* C5A3 (Ca5Al6O14): r²SCAN n_a 1.707, index of refraction for b-polarized light 1.712, refractive index for polarisation parallel to the c-axis 1.706
* ordered Ag2Se0.5S0.5 (space group P4mm, No. 99): r²SCAN refractive index for light polarized perpendicular to the c axis 2.879, refractive index for polarisation parallel to the c-axis 2.560